[transition-state theory on rev-vdW-DF2//r2SCAN+rVV10] clean InAs(001)-(2×4)β2, reaction Zn(C2H5)2(g) → ZnC2H5* + C2H5* (dissociative adsorption; ZnC2H5 goes to the As atom and C2H5 to the In atom) at a threefold atom at the trench's edge and the dimer atom that it bears (bare In and bare As), 2.96 nm² cell (remark: r2SCAN+rVV10 missed its lab check on barriers): log10 of the rate constant in s⁻¹ from the adsorbed state at 400 °C = 8.8, log10 of the rate constant in s⁻¹ from the adsorbed state at 550 °C = 9.3, log10 of the rate constant in s⁻¹ from the adsorbed state at 700 °C = 9.8
[transition-state theory on r2SCAN+rVV10] otherwise adsorbate-free InN(101̄0) surface, reaction C2H5* → H* + C2H4(g) (β-hydride elimination; the group's β H atom goes to a surface N atom that is three or more bonds from its site) at two bonded surface atoms (In-C2H5 and N-H), 1.61 nm² cell (remark: not checked against measurements): log10 of the rate coefficient for crossing the barrier, in s⁻¹, at 400 °C = 5.9, log10 of the rate coefficient for crossing the barrier, in s⁻¹, at 550 °C = 7.3, log10 of the rate coefficient for crossing the barrier, in s⁻¹, at 700 °C = 8.3
[transition-state theory on r2SCAN+rVV10] Si₀.₅Ge₀.₅(100), each dimer Si-OH/Ge-H, with the orientation alternating between the two sides of the row, reaction O-H* + InMe3 → O-InMe2* + CH4 (first ligand exchange), 1.22 nm² cell (remark: this method missed its lab check on barriers; one random arrangement of the alloy): log10 of the rate constant in s⁻¹ from the adsorbed state at 300 °C = 7.3, log10 of the rate constant in s⁻¹ from the adsorbed state at 400 °C = 8.1
[transition-state theory on r2SCAN+rVV10] otherwise adsorbate-free AlSb(110) surface, reaction CH3* + H* → CH4(g) (recombinative desorption) at two bonded surface atoms (Al-CH3 and Sb-H), 1.61 nm² cell (remark: this method missed its lab check on barriers): log10 of the rate coefficient for crossing the barrier, in s⁻¹, at 400 °C = 3.9, log10 of the rate coefficient for crossing the barrier, in s⁻¹, at 550 °C = 5.5, log10 of the rate coefficient for crossing the barrier, in s⁻¹, at 700 °C = 6.6
[transition-state theory on RPBE//r2SCAN+rVV10] α-cristobalite SiO2(101) with 4.9 single silanols per nm², reaction Ga-O-H* + Zr(NMe2)4 → Ga-O-Zr(NMe2)3* + HNMe2 (next cycle's ligand exchange; following O-H* + GaMe3 → O-GaMe2* + CH4 and then O-GaMe2* + H2O → O-GaMe(OH)* + CH4 and then O-GaMe(OH)* + H2O → O-Ga(OH)2* + CH4; the grafted Ga is bonded to one O and one OH of the surface), 1.63 nm² cell (remark: r2SCAN+rVV10 missed its lab check on barriers; a lower path may exist; other bonds change too; the starting surface has a lower form): log10 of the rate constant (s⁻¹) for reaction from the adsorbed state at 100 °C = 8.7, log10 of the rate constant (s⁻¹) for reaction from the adsorbed state at 200 °C = 9.7, log10 of the rate constant (s⁻¹) for reaction from the adsorbed state at 300 °C = 10.3, log10 of the rate constant (s⁻¹) for reaction from the adsorbed state at 400 °C = 10.7
[transition-state theory on HSE06-D3(BJ)//r2SCAN+rVV10] hydroxylated rutile SnO₂(110) at terminal and bridging OH coverages of 4.7 and 4.7 per nm², reaction OH* + H2O2 → OOH* + H2O (surface group's replacement), 1.29 nm² cell (remark: not checked against measurements; a lower path may exist; sensitive to the slab's thickness): log10 of the rate constant in s⁻¹ from the adsorbed state at 300 °C = 2.0, log10 of the rate constant in s⁻¹ from the adsorbed state at 400 °C = 3.5
[transition-state theory on rev-vdW-DF2//r2SCAN+rVV10] otherwise adsorbate-free In₀.₅Ga₀.₅As(110) surface, reaction H* + H* → H2(g) (recombinative desorption) at two bonded surface atoms (Ga-H and As-H), 1.46 nm² cell (remark: r2SCAN+rVV10 missed its lab check on barriers; a higher saddle may lie on the way; one random arrangement of the alloy): log10 of the rate coefficient for crossing the barrier, in s⁻¹, at 400 °C = 4.5, log10 of the rate coefficient for crossing the barrier, in s⁻¹, at 550 °C = 6.1, log10 of the rate coefficient for crossing the barrier, in s⁻¹, at 700 °C = 7.2
[transition-state theory on HSE06-D3(BJ)//r2SCAN+rVV10 with a ωB97M-V cluster correction] β-Si₃N₄(0001) terminated with 6.0 NH₂ and 6.0 NH groups per nm², reaction N-H* + SnMe(NMe2)3 → N-SnMe(NMe2)2* + HNMe2 (first ligand exchange), 1.50 nm² cell (remark: r2SCAN+rVV10 missed its lab check on barriers): log10 of the rate constant (s⁻¹) for reaction from the adsorbed state at 100 °C = 0.7, log10 of the rate constant (s⁻¹) for reaction from the adsorbed state at 200 °C = 3.0, log10 of the rate constant (s⁻¹) for reaction from the adsorbed state at 300 °C = 4.6, log10 of the rate constant (s⁻¹) for reaction from the adsorbed state at 400 °C = 5.6
[transition-state theory on r2SCAN+rVV10] bare GeO₂ rutile (110), etch step *OH + *OH → *O + H2O(g) (H2O forming from OH and a neighbouring OH; once the site has reacted with 2 HCl), 1.07 nm² cell (remark: not checked against measurements; sensitive to the slab's thickness; the initial surface may have a lower form; the products lie above the transition state): log10 rate constant for passage through the transition state (s⁻¹, T = 25 °C) = -22.8, log10 rate constant for passage through the transition state (s⁻¹, T = 250 °C) = -7.2, log10 rate constant for passage through the transition state (s⁻¹, T = 600 °C) = 1.2
[transition-state theory on HSE06-D3(BJ)//r2SCAN+rVV10] H/Si(100)-(2×1) with one H at each end of every dimer, reaction Si-H* + Ti(NMe2)4 → Si-NMe2* + TiH(NMe2)3 (ligand's swap with surface hydrogen), 1.18 nm² cell (remark: not checked against measurements; the products lie above the transition state): log10 of the rate constant (s⁻¹) for reaction from the adsorbed state at 100 °C = -0.8, log10 of the rate constant (s⁻¹) for reaction from the adsorbed state at 200 °C = 2.0, log10 of the rate constant (s⁻¹) for reaction from the adsorbed state at 300 °C = 3.8, log10 of the rate constant (s⁻¹) for reaction from the adsorbed state at 400 °C = 5.0
[transition-state theory on ωB97M-V//r2SCAN+rVV10] otherwise clean InP(111)A with the 2×2 reconstruction, reaction Cl* + H* → HCl(g) (recombinative desorption) at two bonded surface atoms (In-Cl and P-H), 1.80 nm² cell (remark: r2SCAN+rVV10 missed its lab check on barriers; the products lie above the transition state): log10 of the rate coefficient for crossing the barrier, in s⁻¹, at 400 °C = 2.6, log10 of the rate coefficient for crossing the barrier, in s⁻¹, at 550 °C = 4.5, log10 of the rate coefficient for crossing the barrier, in s⁻¹, at 700 °C = 5.8
[transition-state theory on r2SCAN+rVV10] hydroxylated β-Ga₂O₃(010) with a terminal-OH coverage of 5.8 per nm² and a bridging-OH coverage of 5.8 per nm², reaction OH* + phenol → OPh* + H2O (surface group's replacement), 1.37 nm² cell (remark: not checked against measurements; the barrier may be largely the molecule's release from another site; the products lie above the transition state): log10 of the rate constant in s⁻¹ from the adsorbed state at 100 °C = 6.1, log10 of the rate constant in s⁻¹ from the adsorbed state at 200 °C = 7.5, log10 of the rate constant in s⁻¹ from the adsorbed state at 300 °C = 8.5, log10 of the rate constant in s⁻¹ from the adsorbed state at 400 °C = 9.1
[transition-state theory on HSE06-D3(BJ)//r2SCAN+rVV10] otherwise H-covered diamond(001)-2×1, reaction BH2* → BH* + H* (decomposition of an adsorbed fragment; the group's H moves to a surface C atom that is bonded to its site) at the two atoms of one dimer (C-BH2 and bare C), 1.01 nm² cell (remark: r2SCAN+rVV10 missed its lab check on barriers; the surface rearranged as it relaxed): log10 of the rate coefficient for crossing the barrier, in s⁻¹, at 700 °C = 8.1, log10 of the rate coefficient for crossing the barrier, in s⁻¹, at 900 °C = 9.0, log10 of the rate coefficient for crossing the barrier, in s⁻¹, at 1100 °C = 9.7
[transition-state theory on RPBE//r2SCAN+rVV10] (001) SnF₄ surface, ligand transfer F* + AlCl2(CH3) → Cl* + AlFCl(CH3), which hands Cl to a top Sn atom (originally bonded to 6 F), 1.65 nm² cell (remark: r2SCAN+rVV10 missed its lab check on barriers; a higher saddle may lie on the way): log10 of the rate constant (s⁻¹) from the adsorbed state at 150 °C = 5.3, log10 of the rate constant (s⁻¹) from the adsorbed state at 250 °C = 6.7, log10 of the rate constant (s⁻¹) from the adsorbed state at 350 °C = 7.6
[transition-state theory on rev-vdW-DF2//r2SCAN+rVV10] hydroxylated In₂O₃ (bixbyite) (111), 3.4 bridging OH/nm^2, reaction O-InMe2* + OH → O-InMe(OH)* + Me (ligand's substitution by a radical; following O-H* + InMe3 → O-InMe2* + CH4; the grafted In is bonded to one O and one OH of the surface), 1.78 nm² cell (remark: not checked against measurements; a barrierless path may exist; a lower path may exist; the surface has already gained unpaired spins): log10 of the rate constant in s⁻¹ from the adsorbed state at 100 °C = 11.8, log10 of the rate constant in s⁻¹ from the adsorbed state at 200 °C = 12.0, log10 of the rate constant in s⁻¹ from the adsorbed state at 300 °C = 12.2, log10 of the rate constant in s⁻¹ from the adsorbed state at 400 °C = 12.2
[transition-state theory on r2SCAN+rVV10] slab of Ge(111) whose top-layer atoms are each capped with one H, etch step (*Ge)SiF3 → *GeF + SiF2(g) (SiF2 leaving), 1.25 nm² cell (remark: this method missed its lab check on barriers; the products lie above the transition state; the saddle may be that of another motion): log10 rate constant for passage through the transition state (s⁻¹, T = 25 °C) = -33.9, log10 rate constant for passage through the transition state (s⁻¹, T = 250 °C) = -13.2, log10 rate constant for passage through the transition state (s⁻¹, T = 600 °C) = -2.1
[transition-state theory on rev-vdW-DF2//r2SCAN+rVV10] Ti(0001) with 0.8 Br per nm² on its terrace, etch step *Ti + *Br → TiBr(g) (the Ti is an adatom, and takes Br from the terrace), 1.19 nm² cell (remark: not checked against measurements; its electronic state is in doubt; r2SCAN+rVV10's magnetism here may be an artefact; the products lie above the transition state; the saddle may be that of another motion): log10 of the rate coefficient for barrier crossing in s⁻¹ at 25 °C = 10.5, log10 of the rate coefficient for barrier crossing in s⁻¹ at 250 °C = 11.3, log10 of the rate coefficient for barrier crossing in s⁻¹ at 600 °C = 11.6
[transition-state theory on rev-vdW-DF2//r2SCAN+rVV10] bare cubic TaN(100), distorted, reaction BH3 → BH2* + H* (dissociative adsorption), 1.54 nm² cell (remark: r2SCAN+rVV10 missed its lab check on barriers; its electronic state is in doubt; the ideal slab's distortion is peculiar to this cell): log10 of the rate constant in s⁻¹ from the adsorbed state at 100 °C = 3.2, log10 of the rate constant in s⁻¹ from the adsorbed state at 200 °C = 5.4, log10 of the rate constant in s⁻¹ from the adsorbed state at 300 °C = 6.9, log10 of the rate constant in s⁻¹ from the adsorbed state at 400 °C = 7.9
[transition-state theory on rev-vdW-DF2//r2SCAN+rVV10] hydroxylated m-HfO₂(1̄11) surface with 2.3 nm⁻² terminal and 2.3 nm⁻² bridging OH, reaction O-H* + Si2H6 → O-SiH3* + SiH4 (first ligand exchange), 1.31 nm² cell (remark: r2SCAN+rVV10 missed its lab check on barriers): log10 of the rate constant (s⁻¹) for reaction from the adsorbed state at 300 °C = 5.1, log10 of the rate constant (s⁻¹) for reaction from the adsorbed state at 400 °C = 6.1
[transition-state theory on r2SCAN+rVV10] Rh(111) with 4.0×10¹⁴ Br/cm² on its terrace, etch step *RhBr2 + *Br → RhBr3(g) (the Rh is an adatom, and takes Br from the terrace), 0.99 nm² cell (remark: not checked against measurements; a higher saddle may lie on the way; r2SCAN+rVV10's magnetism here may be an artefact; the products lie above the transition state; the saddle may be that of another motion): log10 of the rate coefficient for barrier crossing in s⁻¹ at 25 °C = 7.8, log10 of the rate coefficient for barrier crossing in s⁻¹ at 250 °C = 9.6, log10 of the rate coefficient for barrier crossing in s⁻¹ at 600 °C = 10.5
[transition-state theory on HSE06-D3(BJ)//r2SCAN+rVV10] (100) HfF₄ surface, ligand transfer F* + Ti(NMe2)4 → NMe2* + TiF(NMe2)3, which hands NMe2 to a top Hf atom (originally bonded to 6 F), 1.52 nm² cell (remark: r2SCAN+rVV10 missed its lab check on barriers; a higher saddle may lie on the way; a lower path may exist; the products lie above the transition state): log10 of the rate constant (s⁻¹) from the adsorbed state at 150 °C = 11.2, log10 of the rate constant (s⁻¹) from the adsorbed state at 250 °C = 11.5, log10 of the rate constant (s⁻¹) from the adsorbed state at 350 °C = 11.8
[transition-state theory on ωB97M-V//r2SCAN+rVV10] amorphous HfOF₂, ligand transfer F* + AlCl(CH3)2 → Cl* + AlF(CH3)2, which hands Cl to a top Hf atom (originally bonded to 6 F), 1.39 nm² cell (remark: r2SCAN+rVV10 missed its lab check on barriers; a lower path may exist; one site of one small amorphous model; the barrier may be largely the molecule's release from another site; the products lie above the transition state): log10 of the rate constant (s⁻¹) from the adsorbed state at 150 °C = -1.0, log10 of the rate constant (s⁻¹) from the adsorbed state at 250 °C = 1.4, log10 of the rate constant (s⁻¹) from the adsorbed state at 350 °C = 3.0
[transition-state theory on HSE06-D3(BJ)//r2SCAN+rVV10] clean 2×1 surface of pseudomorphic Si₀.₇₅Ge₀.₂₅(001) with the Si in-plane lattice parameter (in-plane strain −1.0%), reaction Bi (adatom) + Si (top layer) → Bi (top layer) + Si (adatom) (an adatom's exchange into the top layer), 2.36 nm² cell (remark: not checked against measurements; one random arrangement of the alloy; this method's largest rise lies between other states): log10 of the rate coefficient for crossing the barrier, in s⁻¹, at 400 °C = 4.8, log10 of the rate coefficient for crossing the barrier, in s⁻¹, at 600 °C = 6.7, log10 of the rate coefficient for crossing the barrier, in s⁻¹, at 800 °C = 7.9, log10 of the rate coefficient for crossing the barrier, in s⁻¹, at 1000 °C = 8.8